First-principles data

RPBE//r2SCAN+rVV10 gives the reaction RuO4 → RuO3* + O* on bare Ru(10-10) (0.92 nm² cell) (remark: not checked against measurements; its electronic state is in doubt; other bonds change too; r2SCAN+rVV10's magnetism here may be an artefact) a ΔE_rxn (separated reactants → adsorbed products) of -4.95 eV.
r2SCAN+rVV10 gives the reaction O-[C4H12NSi]* + MoO2Cl2 → O-MoO2Cl* + [C4H12NSi]Cl at a full inhibitor layer of bis(dimethylamino)dimethylsilane (bound by SiMe2(NMe2)2 + H* → SiC4H12N* + C2H7N; 2.0 per nm²), less one molecule per cell, on a-MoO3 with 4.1 OH/nm² (Mo native oxide model) (supercell area of 1.46 nm²) (remark: one patch of a glass that a learned potential made) a Bader partial charge on the reacting O atom in the transition-state structure of -1.22 e, a Bader partial charge on the reacting Si atom in the transition-state structure of 2.97 e, a Bader partial charge on the reacting Mo atom in the transition-state structure of 2.55 e and a Bader partial charge on the reacting Cl atom in the transition-state structure of -0.69 e.
rev-vdW-DF2//r2SCAN+rVV10 gives the reaction Mo(CO)2(NO)* + H2 → Mo(CO)(NO)(H2)* + CO on amorphous WO3 with 4.1 OH per nm² (a model of tungsten's native oxide), carrying the product of O-H* + Mo(MeCp)(CO)2(NO) → O-Mo(CO)2(NO)* + MeCpH (supercell area of 1.46 nm²) (remark: not checked against measurements; an approximate top, which may be no true saddle; includes a rearrangement of the surface; one patch of a glass that a learned potential made; the precursor's own reaction is doubtful) a surface reaction barrier starting from the adsorbed state of 1.50 eV.
transition-state theory on HSE06-D3(BJ)//r2SCAN+rVV10 predicts that the reaction O-H* + InMe3 → O-InMe2* + CH4 (InMe3 = trimethylindium) at a full inhibitor layer of (dimethylamino)trimethylsilane (bound by SiMe3(NMe2) + H* → SiC3H9* + C2H7N; 2.7 per nm²) on amorphous Al2O3 with 7.2 OH per 100 Å² of surface (A = 1.11 nm², P = 10 Pa) (remark: not checked against measurements; from a constrained structure, not a true saddle; one patch of a glass that a learned potential made; the slab has a lower form; with estimated vibrations) has an Arrhenius activation energy at 250 °C, relative to the adsorbed state of 1.05 eV, a log10 of the rate constant from the adsorbed state in s⁻¹ at 250 °C of 1.2, a log10 of the backward rate constant (s⁻¹) at 250 °C of -10.6 and a lg of the reactive collision probability at the surface at 250 °C of -8.9.
transition-state theory on r2SCAN+rVV10 predicts that H2 adsorbed on β-Si3N4(0001) with 6.0 OH and 6.0 NH per nm², carrying the product of Ru(chd)(CO)3 → Ru(chd)(CO)2* + CO (1.50 nm² cell, gas at 10 Pa) (remark: not checked against measurements; the reference surface relaxed to a lower form; the slab has a lower form) has a log10 of the equilibrium fractional coverage of the molecular (non-dissociated) precursor state at 250 °C, ignoring its reactions of -7.9.
RPBE//r2SCAN+rVV10 gives an inhibitor layer of (dimethylamino)trimethylsilane (bound by SiMe3(NMe2) → SiC5H14N* + ½ H2) on clean distorted cubic-phase TaN(100) (supercell area of 1.54 nm²) (remark: r2SCAN+rVV10 missed its lab check on layers' densities and losses; its electronic state is in doubt) a mean reaction energy of the molecules added between 0 and 0.6 per nm² of 0.09 eV.
optB88-vdW//r2SCAN+rVV10 predicts that the reaction O-H* + MoF6 → O-MoF5* + HF (with that O pulled off the surface in the product's settled form) on amorphous InGaZnO4 with 6.9 OH per 100 Å² of surface (supercell area of 1.16 nm²) (remark: r2SCAN+rVV10 missed its lab check on barriers; a lower, reacted state exists; includes a rearrangement of the surface; one patch of a glass that a learned potential made; other bonds change too; the slab has a lower form) has a surface reaction barrier starting from the adsorbed state of 1.01 eV.
transition-state theory on rev-vdW-DF2//r2SCAN+rVV10 (no better than guessing on published processes) predicts that the initial uptake of tetrakis(dimethylamido)hafnium with no inhibitor on bare W(110) vs. amorphous HfO2 at an F density of 6.7 nm⁻² (at 10 Pa precursor) (remark: this method missed its lab check on sticking probabilities; first steps on ideal surfaces, not a film's selectivity; one patch of a glass that a learned potential made; the slab has a lower form; this approach missed its lab check on selectivity; uptake on W(110) may be too high; uptake on fluorinated HfO2 may be too high) has a log10 uptake-rate selectivity of W(110) over fluorinated HfO2 at 150 °C of 0.0 and a log10 uptake-rate selectivity of W(110) over fluorinated HfO2 at 250 °C of 0.2.
transition-state theory on optB88-vdW//r2SCAN+rVV10 gives the reaction MoO2Cl2 → MoO2Cl* + Cl* at a full inhibitor layer of iodoethane (bound by EtI → C2H5* + I*; 1.7 per nm²) on bare TiN(100) surface (A = 1.78 nm², P = 10 Pa) (remark: not checked against measurements; with estimated vibrations) an Arrhenius activation energy at 400 °C, relative to the adsorbed state of 0.51 eV, a log10 of the rate constant from the adsorbed state in s⁻¹ at 400 °C of 9.4, a log10 of the backward rate constant (s⁻¹) at 400 °C of 10.4 and a log10 of the site-normalised forward rate (s⁻¹) at 400 °C, reverse step neglected of 4.2.
rev-vdW-DF2//r2SCAN+rVV10 predicts that tricarbonyl(trimethylenemethane)ruthenium adsorbed on a full inhibitor layer of HCOOH (bound by HCOOH → CHO2* + ½ H2; 6.7 per nm²) on bare (111) face of copper (supercell area of 1.48 nm²) (remark: not checked against measurements) has an energy change on adsorption of the intact molecule (negative if bound) of -0.44 eV.
r2SCAN+rVV10 predicts that MoCl5 adsorbed on a full inhibitor layer of 1-octanethiol (bound by OctSH → C8H17S* + ½ H2; 6.1 per nm²) on bare (110) face of tungsten (supercell area of 1.48 nm²) (remark: not checked against measurements; the adsorbed precursor is ionized, so this holds only at about one per cell) has an energy change on adsorption of the intact molecule (negative if bound) of -0.92 eV.
r2SCAN+rVV10 predicts that the reaction Ru(tmm)(CO)3 → Ru(tmm)(CO)2* + CO (Ru(tmm)(CO)3 = tricarbonyl(trimethylenemethane)ruthenium) on adsorbate-free amorphous HfO2 (supercell area of 1.19 nm²) (remark: not checked against measurements; one patch of a glass that a learned potential made) has a ΔE_rxn (separated reactants → adsorbed products) of -0.61 eV and a reaction energy from the separated reactants to the separated products of -0.27 eV.
transition-state theory on optB88-vdW//r2SCAN+rVV10 gives tricarbonyl(trimethylenemethane)ruthenium adsorbed on bare WC(0001), ending in W (0.88 nm² cell) (remark: not checked against measurements; the adsorbed molecule has a nearly broken bond) an Arrhenius activation energy for molecular desorption (250 °C) of 5.72 eV, a base-10 logarithm of the rate constant for desorption of the intact molecule in s⁻¹ at 150 °C of -47.7, a base-10 logarithm of the rate constant for desorption of the intact molecule in s⁻¹ at 250 °C of -34.7, a base-10 logarithm of the rate constant for desorption of the intact molecule in s⁻¹ at 350 °C of -25.9 and a base-10 logarithm of the rate constant for desorption of the intact molecule in s⁻¹ at 450 °C of -19.5.
rev-vdW-DF2//r2SCAN+rVV10 predicts that the reaction O-H* + Ru(tmm)(CO)3 → O-Ru(CO)3(tmm·H)* (Ru(tmm)(CO)3 = tricarbonyl(trimethylenemethane)ruthenium) at a full inhibitor layer of 3-hexyne (bound by hexyne → C6H10*; 0.6 per nm²) on disordered RuO2 adlayer on Ru(0001) with surface OH coverage of 3.8 per nm² (model of native RuOx on Ru) (supercell area of 1.57 nm²) (remark: not checked against measurements; its electronic state is in doubt; one patch of a glass that a learned potential made) has a ΔE_rxn (separated reactants → adsorbed products) of -1.21 eV.
r2SCAN+rVV10 predicts that the reaction RuEt(CO)2* + H2 → RuH(CO)2* + C2H6 on Cu2O(100) with 5.6 bridging OH per nm² (a model of copper's native oxide), carrying the product of O-H* + RuCpEt(CO)2 → O-RuEt(CO)2* + CpH (supercell area of 1.43 nm²) (remark: the precursor's own reaction is doubtful) has a d_TS(H–C) of the bond formed in the reaction of 1.46 angstrom, a d_TS(Ru–H) of the bond formed in the reaction of 1.70 angstrom, a H-H separation in the transition state, bond broken in the reaction of 1.17 angstrom, a Ru–C separation at the saddle point for the bond that breaks of 2.27 angstrom, a lower limit on the imaginary-mode wavenumber at the TS of 1037 cm^-1 and a ΔE_ZPE of the transition state with respect to the isolated reactants of 0.12 eV.
transition-state theory on r2SCAN+rVV10 gives (cyclopentadienyl)tris(dimethylamido)hafnium adsorbed on OH/H-terminated Si(100)-(2×1) (one of each per dimer, all OH on the same side of the dimer row) (supercell area of 1.18 nm²) (remark: not checked against measurements) an Arrhenius activation energy for molecular desorption (250 °C) of 0.89 eV, a log10 of the prefactor of molecular desorption in s⁻¹ at 250 °C of 20.6, a base-10 logarithm of the rate constant for desorption of the intact molecule in s⁻¹ at 150 °C of 10.0 and a base-10 logarithm of the rate constant for desorption of the intact molecule in s⁻¹ at 250 °C of 12.0.
transition-state theory on HSE06-D3(BJ)//r2SCAN+rVV10 predicts that bis(ethylcyclopentadienyl)ruthenium adsorbed on Ge(100)-(2×1), with one H on each dimer atom (1.28 nm² cell, gas at 10 Pa) (remark: not checked against measurements) has a log10 of the equilibrium fractional coverage of the molecular (non-dissociated) precursor state at 250 °C, ignoring its reactions of -5.9.
transition-state theory on rev-vdW-DF2//r2SCAN+rVV10 gives the reaction [C4H9S]* + MoO2Cl2 → Cl* + [C4H9S]MoO2Cl at a full inhibitor layer of butanethiol (bound by BuSH → C4H9S* + ½ H2; 7.0 per nm²), less one molecule per cell, on bare (111) face of rhodium (A = 0.99 nm², P = 10 Pa) (remark: not checked against measurements; from a constrained structure, not a true saddle; its electronic state is in doubt; r2SCAN+rVV10's magnetism here may be an artefact; the reference layer relaxed to a lower form; the top may be a constrained point on the way into the layer; with estimated vibrations) an Arrhenius activation energy at 400 °C, relative to the adsorbed state of 1.91 eV, a log10 of the rate constant from the adsorbed state in s⁻¹ at 400 °C of -1.7, a log10 of the backward rate constant (s⁻¹) at 400 °C of 12.3 and a lg of the reactive collision probability at the surface at 400 °C of -14.6.
transition-state theory on ωB97M-V//r2SCAN+rVV10 predicts that the reaction [C2H5O]* + Ru(tmm)(CO)3 → [C2H5O]Ru(tmm)(CO)2* + CO (Ru(tmm)(CO)3 = tricarbonyl(trimethylenemethane)ruthenium) at a full inhibitor layer of ethanol (bound by EtOH + OH* → C2H5O* + H2O; 4.5 per nm²) on hydroxylated m-ZrO2(-111) slab carrying 4.5 bridging OH per nm² (A = 1.33 nm², P = 10 Pa) (remark: not checked against measurements; an unconfirmed saddle; with estimated vibrations) has a log10 of the net rate per site in s⁻¹ at 150 °C, ignoring competing reactions of -20.3, a log10 of the net rate per site in s⁻¹ at 250 °C, ignoring competing reactions of -16.6 and a log10 of the net rate per site in s⁻¹ at 350 °C, ignoring competing reactions of -14.0.
rev-vdW-DF2//r2SCAN+rVV10 predicts that the reaction O-H* + Mo(C6H6)2 → O-Mo(C6H6)(C6H6·H)* on amorphous TiO2 with 4.1 OH per 100 Å² of surface (supercell area of 1.46 nm²) (remark: r2SCAN+rVV10 missed its lab check on barriers; a lower path may exist; a structure isn't fully relaxed; one patch of a glass that a learned potential made; the path was followed in a higher electronic state) has an apparent activation energy relative to the separated reactants of 0.38 eV.
transition-state theory on rev-vdW-DF2//r2SCAN+rVV10 gives the reaction MoO2Cl2 → MoO2Cl2* (between the inhibitors) at a full inhibitor layer of butanal (bound by butanal → C4H7O* + ½ H2; 6.1 per nm²), less one molecule per cell, on bare Co(0001) (1.47 nm² cell, gas at 10 Pa) (remark: not checked against measurements; from a constrained structure, not a true saddle; the inhibitors move aside, over an unknown barrier; the product can fall back, so it assumes a further step that takes 1 s; the reference layer relaxed to a lower form; the top may be a constrained point on the way into the layer; with estimated vibrations) a log10 of the net rate per site in s⁻¹ at 250 °C, ignoring competing reactions of -4.9, a log10 of the net rate per site in s⁻¹ at 400 °C, ignoring competing reactions of -4.4 and a log10 of the net rate per site in s⁻¹ at 550 °C, ignoring competing reactions of -5.9.
RPBE//r2SCAN+rVV10 predicts that an inhibitor layer of (dimethylamino)dimethyl(3,3,3-trifluoropropyl)silane (bound by SiMe2(C2H4CF3)(NMe2) → SiC7H15NF3* + ½ H2) on bare (110) face of molybdenum (supercell area of 1.54 nm²) (remark: r2SCAN+rVV10 missed its lab check on layers' densities and losses) has a saturation density of molecules, until sites are exhausted or further molecules bind over 1.1 eV more weakly than the first of 2.0 molecules per nm².
transition-state theory on rev-vdW-DF2//r2SCAN+rVV10 gives the reaction Ru(tmm)(CO)3 → RuC7H6O3* (in which the surface's O-H bond parts; Ru(tmm)(CO)3 = tricarbonyl(trimethylenemethane)ruthenium) at a full inhibitor layer of butanethiol (bound by BuSH + OH* → C4H9S* + H2O; 5.8 per nm²) on (0001) facet of hexagonal La2O3 bearing 10.0 hydroxyl (OH) groups per square nanometer (A = 1.20 nm², P = 10 Pa) (remark: not checked against measurements; from a constrained structure, not a true saddle; the final products' energy is unknown; the slab has a lower form; the surface has many forms, and lower ones may exist; with estimated vibrations) a log10 of the net rate per site in s⁻¹ at 150 °C, ignoring competing reactions of -69.6, a log10 of the net rate per site in s⁻¹ at 250 °C, ignoring competing reactions of -56.5 and a log10 of the net rate per site in s⁻¹ at 350 °C, ignoring competing reactions of -47.7.
HSE06-D3(BJ)//r2SCAN+rVV10 gives the reaction MoCp2H2 → MoH(C5H5)2* + H* (MoCp2H2 = bis(cyclopentadienyl)dihydridomolybdenum) on amorphous Ta2O5 with 4.7 OH per 100 Å² of surface (supercell area of 1.27 nm²) (remark: r2SCAN+rVV10 missed its lab check on barriers; one patch of a glass that a learned potential made; the slab has a lower form) a surface reaction barrier starting from the adsorbed state of 1.95 eV and an apparent activation energy relative to the separated reactants of 0.35 eV.
transition-state theory on r2SCAN+rVV10 predicts that the reaction O-[C3H9Si]* + MoO2Cl2 → O-MoO2Cl* + [C3H9Si]Cl at a full inhibitor layer of (dimethylamino)trimethylsilane (bound by SiMe3(NMe2) + H* → SiC3H9* + C2H7N; 2.3 per nm²) on hydroxylated rutile SnO2(110), with 4.7 terminal OH and 4.7 bridging OH per nm² (1.29 nm² cell, gas at 10 Pa) (remark: not checked against measurements; an unconfirmed saddle; sensitive to the slab's thickness; with estimated vibrations) has a log10 of the net rate per site in s⁻¹ at 250 °C, ignoring competing reactions of -17.5, a log10 of the net rate per site in s⁻¹ at 400 °C, ignoring competing reactions of -13.7 and a log10 of the net rate per site in s⁻¹ at 550 °C, ignoring competing reactions of -11.2.